Simulation summary

formula & space group & case & theory & result \\
\hline
stibnite Sb2S3 & Pnma & interstitial Zn & r²SCAN+rVV10 & Bader charge of the Zn atom (defect charge +2) 0.96 e; Bader charge of the Zn atom (defect charge 0) 0.75 e \\
clausthalite (lead monoselenide) & - & interstitial Zn atom (Znᵢ) & r²SCAN+rVV10 & Bader charge of the Zn atom (defect charge +2) 0.71 e \\